Calculated properties

interstitial N near the a-Al₂O₃/a-InGa₃Zn₂O₈ interface, 0.7 Å into the amorphous InGa3Zn2O8 from interface 2, bonded to 1 In + 2 O at charge +3, bonded to 1 Ga + 1 O + 2 Zn at charge -1, Fermi level at the VBM of amorphous InGa3Zn2O8, against N2 molecules; HSE06 hybrid DFT (remark: one site in one model; includes a wider rearrangement of the stack; not converged with the cell's size; not checked against measurements); formation energy, charge state +3: -3.19 eV
adsorbed CHC(O)CCHC on Ir(100); rev-vdW-DF2; net Bader charge of the adsorbate: -0.74 e; work function change upon adsorption at one adsorbate per 1.19 nm²: 0.13 eV; highest adsorbate normal-mode frequency (harmonic approximation): 3052 1/cm
the gas-phase dissociative electron attachment e⁻ + CrO2Et2 → CrO2Et + C2H5⁻; PBE0-D3(BJ)//ωB97X-D3(BJ) (remark: not checked against measurements; the double hybrid and the other functionals disagree); thermochemical reaction threshold ΔE(0 K): 2.15 eV
aluminum nitride (AlN), Ga_Al-Hᵢ complex, Cs-symmetric defect, net charge -1; PBEsol at r2SCAN's lattice; average distance between the defect H atom and 3 neighboring Al atoms: 1.764 Å
Os in P63/mmc, Sb migration by the vacancy mechanism, on Os's site, paired with a vacancy of Os; r2SCAN meta-GGA; Bader charge on Sb at the saddle point: 0.60 e; m_Sb at the TS: 0 μB; relaxation volume at the saddle point: 4.4 Å³; d_min(Sb-Os) at the TS: 2.62 Å
theta-Al₂O₃, Mg_Al defect, charge 0, spin 1/2, on the Al site with 6 O at a mean 1.93 Å, about C1 symmetry, nucleus: O with 2 Al at 1.72 to 1.73 Å and 1 Mg at 1.96 Å, 2.85 Å from the atom with the most spin; r2SCAN on HSE06 geometries (remark: HSE06, which gave the structure, may spread the hole too far; in a test radical the isotropic part was over 25% off the all-electron value); isotropic ¹⁷O hyperfine constant A_iso: -8.86 MHz; ¹⁷O anisotropic HFCC A_aniso (A∥ = A_iso + 2A_aniso): -9.92 MHz
Be-doped tetragonal (P42/nmc) ZrO₂ with Be on 3.12% of cation sites and compensating vacancies on 1.56% of O sites, εxx = εyy = 0% referred to the polar phase's (111) plane, this phase's own lowest-energy orientation, one SQS realization, Zr₃₁BeO₆₃; HSE06 on r2SCAN+rVV10 geometries (remark: the same calculation in r2SCAN+rVV10 missed its lab check); ΔE vs. polar Pca21 film: 0.2 meV per formula unit
isolated Mg adatom on Pt(111) at an A step (square microfacet); transition-state theory on PBEsol (remark: the same calculation in r2SCAN+rVV10 missed its lab check on barriers); per-path rate constant for adatom hopping on the terrace at 25 °C: 2.5e+10 s⁻¹; per-path rate constant for adatom hopping on the terrace at 100 °C: 6.7e+10 s⁻¹
the aqueous reaction Si(NH2)(OSiH3)2(NHSiH3) + H2O2 → SiH3(NH2) + Si(NH2)(OOH)(OSiH3)2, undissociated molecules at 1 mol/L in pure water, no explicit solvent; PBE0-D3(BJ)/SMD//B3LYP-D4 (remark: checked against only a few measurements); ΔG at 25 °C: -8.9 kJ/mol
amorphous In-Ga oxide (In:Ga = 1:1), Ga atom (bonded to 5 O at 1.84 to 2.01 Å), defect-free, quenched sample 6; HSE06 on r2SCAN geometries (remark: such values missed their lab check; a learned potential made the glass; the sign means little, as η is near 1); NQCC C_Q for Ga-71: -14.6 MHz
adsorbate-free Cu(110), Mo atom (in Cl4Mo; bonded to 4 Cl, and to 5 Cu of the surface) of the adsorbed product of the step MoCl5 → MoCl4* + Cl*, coverage = 0.93/nm2; r2SCAN ΔSCF on r2SCAN+rVV10 geometries (remark: its lab check passed, but had no case like this; its calibration, in a metal, may not carry over; the product may have lower forms; about the mean of a spin-split line; less sure for a transition metal in a compound); Mo 3d5/2 BE (vs. EF, one-point calibration to experiment): 228.13 eV
gas-phase ion-pair formation e⁻ + AsMe2(OtBu) → AsMe(OtBu)⁺ + CH3⁻ + e⁻; ωB97M-V//ωB97X-D3(BJ) (remark: not checked against measurements); thermochemical reaction threshold ΔE(0 K): 9.61 eV
anatase TiO₂ in #141, Sn_Ti defect, μ_tot(q = +1) = 1 μB, μ_tot(q = 0) = 0 μB; HISS (remark: the host also self-traps holes; such barriers missed their lab check, and real ones can be far lower); classical hole capture barrier at charge 0 from the configuration coordinate diagram: 0.02 eV; Marcus barrier for valence-band hole capture by the 0 charge state: 0.02 eV
second intermediate in the aqueous cleavage of the Ge-Ge bond of GeH2(GeH3)-GeH3 (a cluster model of germanium) by F⁻, 4 further explicit waters, etchant at 1 mol/L, direct path with no adduct; at this point: with the bond broken and a new group on the center; B3LYP-D4/C-PCM; d(Ge–Ge) for the bond to the leaving group: 4.628 Å
iridium oxide (IrO₂) in #136, Moᵢ defect; r2SCAN meta-GGA (remark: not checked against measurements); solution energy of Mo relative to bulk Mo: 2.06 eV
molybdenum carbide (Mo₂C) in #60, Pd_Mo defect, chemical potentials bounded by the elemental phases or spontaneous vacancy formation, competing compounds not considered; r2SCAN meta-GGA (remark: not checked against measurements); solution energy of Pd under Mo-rich conditions, relative to bulk Pd: 1.50 eV; solution energy of Pd under C-rich conditions, relative to bulk Pd: 1.25 eV
Ga DB (As_2O back-bonded) near Al₂O₃/In₀.₅Ga₀.₅As(001) with cation termination, 0.5 Å into the In0.5Ga0.5As from interface 2, the lower cation-terminated (001) face of In0.5Ga0.5As against Al2O3, total charge 0, reaction: Ga• + H2 → Ga-H + H; HISS (remark: one path at one site in one model; not checked against measurements); ΔE_rxn (separated reactants → separated products): 1.38 eV
bare Rh(111) substrate, ordered monolayer of the thiol C10H5F17S (R-SH → RS* + ½ H2, R = 1H,1H,2H,2H-perfluorodecyl), 3.22 molecules/nm², 2 per cell; optB88-vdW on rev-vdW-DF2 geometries (remark: not checked against measurements; noisy by about 0.05 eV); work function of the unfunctionalized surface: 5.46 eV
individual B atom on the (110) surface of Ta; transition-state theory on r2SCAN+rVV10 (remark: this method missed its lab check on barriers); hop frequency per pathway in the easiest direction at 25 °C: 6.5e-06 s⁻¹; hop frequency per pathway in the easiest direction at 100 °C: 0.028 s⁻¹; hop frequency per pathway in the easiest direction at 250 °C: 390 s⁻¹; hop frequency per pathway in the easiest direction at 400 °C: 79000 s⁻¹
hydroxylated h-La₂O₃(0001) with 10.0 OH nm⁻², Zr atom (in C6H16N2Zr; bonded to 2 N, and to 3 O of the surface) of the adsorbed product of the step O-H* + O-Zr(NEtMe)3* → (O)2Zr(NEtMe)2* + HNEtMe (earlier: Zr(NEtMe)4 binds at O-H and loses NEtMe as HNEtMe), coverage = 0.83/nm2; r2SCAN ΔSCF on r2SCAN+rVV10 geometries (remark: not checked against measurements; one of several forms of this termination; the surface is metastable, as it has a lower form; the product may have lower forms; a little less sure, as it converged slowly; less sure for a transition metal in a compound); core-level Zr 3d5/2 binding-energy shift (relative to Zr bonded to 4 N in gaseous Zr(NEtMe)4): -1.46 eV; final-state (screening) part of the Zr 3d5/2 shift (relative to Zr bonded to 4 N in gaseous Zr(NEtMe)4): -0.58 eV
β-Si3N4(0001) with 6.0 OH and 6.0 NH per nm², C atom (in C8H25N4Ti; bonded to 3 H and N; one of 8 alike) of reacted Ti(NMe2)4 (turned into C8H25N4Ti (with H from the slab, on O)), coverage 0.67 per nm²; PBEsol ΔSCF on r2SCAN+rVV10 geometries (remark: not checked against measurements; the surface is metastable, as it has a lower form; other products may be lower); ΔBE(C 1s) referenced to C with 3 H neighbors and one N neighbor in gaseous Ti(NMe2)4, 8-atom average: -0.08 eV
third transition state of HF₂⁻ attack on the silicon nitride model cluster SiF₃-N(SiH₃)₂ in aqueous solution (Si–N cleavage pathway), 4 further explicit waters, etchant at 1 mol/L, associative path; at this point: 2 H transfers; B3LYP-D4/C-PCM; internuclear distance of the scissile Si–N bond to the leaving group: 1.887 Å; imaginary frequency (absolute value): 565 1/cm
wet-chemical oxidation of the Ge–Ge bond in the germanium model GeH₂(GeH₃)-GeH₃ with aqueous H₂O₂ as the oxidant, 3 extra explicit waters, c(etchant) = 1 mol/L, oxidation in one step; LC-ωPBE-D3(BJ)/SMD//B3LYP-D4 (remark: this method missed its lab check; the change with temperature is unreliable; ωB97M-V's barriers for Ge and SiGe are far above those from measured etch rates); base-10 logarithm of the per-bond Eyring rate in s⁻¹ at 80 °C and an etchant concentration of 1 mol L⁻¹: -18.5
Al on Ga's site near the interface of amorphous Al2O3 on amorphous InGaZnO4, 0.4 Å into the amorphous InGaZnO4 from interface 1, at a site bonded to 4 O; HISS (remark: one site in one model; shallow levels aren't counted); equilibrium charge state over the entire bandgap of amorphous InGaZnO₄: 0.00 e